DFT results

Y3BiO7 in Cmcm, #63 by r2SCAN meta-GGA => rms vibrational amplitude of O in the a direction at 298 K 0.090 Å, O rms displacement from equilibrium along b, ⟨u_b²⟩^(1/2), at 298 K 0.083 Å, √⟨u_c²⟩ of O at 298 K 0.080 Å